Calculated properties

We ran r2SCAN ΔSCF on r2SCAN+rVV10 geometries on a surface Mo atom (bonded to 10 Mo, and to O of the adsorbate; 1.2 Å below the adsorbate-free surface's top heavy atom) beside reacted Si(OEt)4 (split into C6H15O3Si (on Mo and O) and C2H5O (on Mo)) on Mo(110) with one threefold-site O atom per two top-layer Mo atoms (2×1 periodicity) (coverage 0.89 per nm²) (remark: its lab check passed, but had no case like this; other products may be lower) and found that its EB(Mo 3d5/2) (EF = 0, calibrated to one experimental line) is 227.82 eV, its binding energy offset of the molybdenum 3d5/2 photoemission peak from the substrate's own peak is -0.08 eV, its Mo 3d5/2 BE shift from the substrate line (initial-state part only) is 0.04 eV and its core-hole screening contribution to the Mo 3d5/2 BE shift relative to the substrate signal is -0.12 eV.